DFT results

r2SCAN+rVV10 predicts that P63/mmc Ti3SiC2 (0001)/Fm-3m Pd (111) has a W_sep of 5.55 J m-2, a shortest film–substrate distance of 2.35 Å and a Φ(Ti3SiC2) − Φ(Pd) of -0.582 eV.